DFT results

r²SCAN on HSE06 geometries run on diamond-cubic Ge (space group Fd-3m), substitutional indium paired with substitutional sulfur (In(Ge)–S(Ge)), at the measured lattice, charge 0, spin 1/2, about C3v symmetry, nucleus: Ge with 4 Ge at 2.45 Å, 7.93 Å from the atom with the most spin, mean of 6 alike (remark: the cell is far too small for this state; sensitive to the k-mesh; the isotropic part lacks core polarization) finished: isotropic ⁷³Ge hyperfine constant = -12.9 MHz, anisotropic ⁷³Ge hyperfine coupling constant b (A∥ = a + 2b) = -0.28 MHz